Task: estimate the r2SCAN+rVV10 result for the (102) surface of AsSF (P212121).
Answer: specific surface energy 0.2 J/m²

Q: What does DFT-r2SCAN give for the (110) face of Sr2Mn2BiSbH2 (P4mm)?
A: The specific surface energy is 1.0 J/m².

Task: estimate the r2SCAN+rVV10 result for the (100) face of SnONH (Pnma).
Answer: specific surface energy 1.1 J/m²

Task: estimate the DFT-r2SCAN result for the (112) face of LiCuFeSnS4 (I-4).
Answer: specific surface energy 0.5 J/m²

Task: estimate the DFT-r2SCAN result for the (110) face of CdSbAs (I212121) (remark: may be polar).
Answer: specific surface energy 0.7 J/m²

Q: What does DFT-r2SCAN give for the (101) face of Fe2AlGe2 (P-4c2)?
A: The specific surface energy is 1.2 J/m².

Q: What does DFT-r2SCAN give for the (151) face of CaNi5O10 (C2/m)?
A: The specific surface energy is 0.9 J/m².

Task: estimate the r2SCAN+rVV10 result for the (11-20) face of Na2SnGeBr6 (R3).
Answer: specific surface energy 0.2 J/m²

Q: What does DFT-PBEsol give for the (10-13) face of ScZr2N3 (P-3m1)?
A: The specific surface energy is 2.0 J/m².

Q: What does DFT-r2SCAN give for the (2-1-12) surface of GaSnAsO6 (P312)?
A: The specific surface energy is 1.4 J/m².

Task: estimate the r2SCAN+rVV10 result for the (001) surface of AgCuGa2Te2Se2 (C2).
Answer: specific surface energy 0.6 J/m²

Q: What does DFT-r2SCAN give for the (01-11) face of LiCaCuSiS4 (P31)?
A: The specific surface energy is 0.5 J/m².